First-principles data

## O interstitial defect near the Al2O3–Al0.25Ga0.75N(0001) interface, 0.9 Å into the amorphous Al2O3 from interface 1, the Ga face, (0001), of Al0.25Ga0.75N against Al2O3, bonded to 3 Al at charge +1, bonded to 3 Al at charge -2
HSE06 results
remark: one site in one model; the glass itself may hold the carrier; the defect moves or rebonds away from this site; its depth differs with its charge; this method missed its lab check
transition level above valence band of Al0.25Ga0.75N (+1/0): 0.41 eV
transition level below conduction band of Al0.25Ga0.75N (+1/0): 3.30 eV
transition level above valence band of amorphous Al2O3 (+1/0): 0.72 eV
transition level below conduction band of amorphous Al2O3 (+1/0): 4.72 eV